DFT results

amorphous In-Ga oxide (In:Ga = 1:5), O atom (bonded to 1 In and 2 Ga; 3.56 Å from the defect) (the lower in coupling of 2 such) at an O vacancy holding one H (charge +1; as H on metal; the missing O was bonded to 3 Ga; nearest metals Ga at 1.8 Å, Ga at 1.9 Å, Ga at 2.2 Å, Ga at 3.6 Å and Ga at 3.8 Å) by DFT-r2SCAN (remark: such values missed their lab check; a learned potential made the glass) => oxygen-17 quadrupolar coupling C_Q 5.37 MHz, EFG asymmetry parameter η 0.09
a-In-Ga-O (cation ratio In:Ga = 2:1), O atom (bonded to 2 In and 2 Ga; 3.79 Å from the defect) at an O vacancy (charge +2; the missing O was bonded to 1 In and 2 Ga; nearest metals Ga at 2.1 Å, In at 2.2 Å, Ga at 2.6 Å, Ga at 2.8 Å and In at 3.6 Å) by DFT-r2SCAN (remark: such values missed their lab check; a learned potential made the glass; includes a lasting rearrangement of the glass) => oxygen-17 quadrupolar coupling C_Q 1.78 MHz, EFG asymmetry parameter η 0.59
amorphous In-Ga-Zn-O (In:Ga:Zn = 3:2:1), O atom (bonded to 4 In; 2.48 Å from the defect) at an O vacancy (charge +2; the missing O was bonded to 4 In; nearest metals In at 2.2 Å, In at 2.4 Å, In at 2.5 Å, In at 2.5 Å and In at 3.0 Å) by LAK on r2SCAN geometries (remark: such values missed their lab check; a learned potential made the glass) => oxygen-17 quadrupolar coupling C_Q -2.85 MHz
amorphous In-Ga-Zn-O (In:Ga:Zn = 1:2:1), O atom (bonded to 1 In and 2 Ga; 3.30 Å from the defect) at an O vacancy (charge 0; the missing O was bonded to 1 In and 2 Ga; nearest metals Ga at 1.6 Å, Ga at 1.6 Å, In at 2.9 Å, Ga at 3.1 Å and Zn at 3.1 Å) by DFT-r2SCAN (remark: such values missed their lab check; a learned potential made the glass) => oxygen-17 quadrupolar coupling C_Q 6.02 MHz, EFG asymmetry parameter η 0.25
a-In-Zn-O (cation ratio In:Zn = 2:1), O atom (bonded to 2 In and 2 Zn; 3.09 Å from the defect) at an O vacancy with one H 3.7 Å away (charge -1; as H on metal; the missing O was bonded to 1 In and 2 Zn; the metals nearest to the vacant site are Zn at 1.7 Å, In at 1.8 Å, Zn at 1.8 Å, Zn at 3.0 Å and In at 3.4 Å) by HSE06 on r2SCAN geometries (remark: such values missed their lab check; a learned potential made the glass; it may ionize in a larger cell; metals trap two of the electrons, and in HSE06 such forms are almost never as stable as charge +1) => oxygen-17 quadrupolar coupling C_Q 4.62 MHz
a-In-Ga-O (cation ratio In:Ga = 1:1), O atom (neighbours Ga at 1.85 Å (which has 4 O), Ga at 1.88 Å (5 O), In at 2.00 Å (5 O); 2.44 Å from the defect) at interstitial H (charge -1; as H on metal; nearest metals Ga at 1.8 Å, In at 2.1 Å, In at 2.3 Å, In at 3.0 Å and Ga at 3.3 Å) by HSE06 on r2SCAN geometries (remark: such values missed their lab check; a learned potential made the glass; usually not the lowest form at this charge) => oxygen-17 quadrupolar coupling C_Q 5.11 MHz, EFG asymmetry parameter η 0.27
a-Ga2O3, O atom (bonded to 3 Ga; 2.39 Å from the defect) at an O vacancy with one H 2.5 Å away (charge -1; as H on metal; the missing O was bonded to 3 Ga; the metals nearest to the vacant site are Ga at 1.1 Å, Ga at 1.6 Å, Ga at 2.5 Å, Ga at 3.1 Å and Ga at 3.4 Å) by HSE06 on r2SCAN geometries (remark: such values missed their lab check; a learned potential made the glass; metals trap two of the electrons) => oxygen-17 quadrupolar coupling C_Q 6.80 MHz
amorphous In-Ga oxide (In:Ga = 1:2), O atom (bonded to 2 In and 1 Ga at 1.84 to 2.16 Å), defect-free, quenched sample 7 by r2SCAN with semicore states (remark: such values missed their lab check; a learned potential made the glass) => oxygen-17 quadrupolar coupling C_Q 5.75 MHz
amorphous Ga-Zn oxide (Ga:Zn = 1:2), O atom (bonded to 1 Ga and 3 Zn; 2.55 Å from the defect) at an O vacancy (charge 0; the missing O was bonded to 1 Ga and 3 Zn; nearest metals Ga at 1.4 Å, Zn at 1.6 Å, Zn at 2.2 Å, Zn at 2.3 Å and Zn at 3.2 Å) by DFT-r2SCAN (remark: such values missed their lab check; a learned potential made the glass) => oxygen-17 quadrupolar coupling C_Q 3.05 MHz, EFG asymmetry parameter η 0.73
a-Ga-Zn-O (cation ratio Ga:Zn = 1:1), O atom (bonded to 1 Ga and 2 Zn; 3.61 Å from the defect) at interstitial H (charge -1; as a hydroxyl; nearest metals Zn at 2.4 Å, Zn at 2.5 Å, Ga at 2.6 Å, Ga at 2.7 Å and Zn at 2.7 Å) by LAK on r2SCAN geometries (remark: such values missed their lab check; a learned potential made the glass; metals trap two of the electrons; includes a lasting rearrangement of the glass) => oxygen-17 quadrupolar coupling C_Q 4.97 MHz
a-Ga-Zn-O (cation ratio Ga:Zn = 2:1), O atom (bonded to 3 Ga at 1.87 to 1.95 Å), defect-free, quenched sample 4 by LAK on r2SCAN geometries (remark: such values missed their lab check; a learned potential made the glass) => oxygen-17 quadrupolar coupling C_Q 6.04 MHz
amorphous In-Ga-Zn-O (In:Ga:Zn = 1:3:6), O atom (bonded to 2 Ga and 1 Zn at 1.84 to 2.09 Å), defect-free, quenched sample 7 by r2SCAN with semicore states (remark: such values missed their lab check; a learned potential made the glass) => oxygen-17 quadrupolar coupling C_Q 5.61 MHz
a-In-Zn-O (cation ratio In:Zn = 1:5), O atom (bonded to 4 Zn; 3.88 Å from the defect) at an O vacancy (charge 0; the missing O was bonded to 1 In and 3 Zn; nearest metals Zn at 1.6 Å, Zn at 2.1 Å, Zn at 2.3 Å, In at 2.6 Å and Zn at 3.3 Å) by LAK on r2SCAN geometries (remark: such values missed their lab check; a learned potential made the glass) => oxygen-17 quadrupolar coupling C_Q -2.80 MHz
a-In-Zn-O (cation ratio In:Zn = 1:3), O atom (neighbours Zn at 1.95 Å (which has 4 O), Zn at 1.97 Å (4 O), Zn at 1.97 Å (4 O), Zn at 2.05 Å (6 O); 3.33 Å from the defect) at interstitial H (charge -1; as H on metal; nearest metals Zn at 1.6 Å, Zn at 1.9 Å, In at 2.2 Å, Zn at 3.0 Å and Zn at 3.1 Å) by DFT-r2SCAN (remark: such values missed their lab check; a learned potential made the glass; usually not the lowest form at this charge) => oxygen-17 quadrupolar coupling C_Q -3.09 MHz, EFG asymmetry parameter η 0.88
amorphous In-Ga-Zn oxide (In:Ga:Zn = 1:3:2), O atom (bonded to 1 In, 1 Ga and 1 Zn; 2.62 Å from the defect) at an O vacancy (charge +2; the missing O was bonded to 1 In, 1 Ga and 2 Zn; nearest metals Ga at 1.9 Å, Zn at 2.3 Å, Zn at 2.3 Å, In at 2.8 Å and Zn at 3.4 Å) by HSE06 on r2SCAN geometries (remark: such values missed their lab check; a learned potential made the glass) => oxygen-17 quadrupolar coupling C_Q 5.41 MHz
low-density amorphous InGaZnO4 (5.53 g/cm³), O atom (bonded to 1 In, 1 Ga and 1 Zn; to 2 In, 1 Ga and 1 Zn without the defect; 3.38 Å from the defect) at an O vacancy with one H 3.2 Å away (charge -1; as H on metal; the missing O was bonded to 3 In and 1 Ga; the metals nearest to the vacant site are Zn at 1.4 Å, In at 1.8 Å, In at 2.3 Å, Ga at 3.0 Å and Ga at 3.5 Å) by DFT-r2SCAN (remark: such values missed their lab check; a learned potential made the glass; metals trap two of the electrons, and in HSE06 such forms are almost never as stable as charge +1; includes a lasting rearrangement of the glass; the sign means little, as η is near 1) => oxygen-17 quadrupolar coupling C_Q 3.44 MHz, EFG asymmetry parameter η 0.92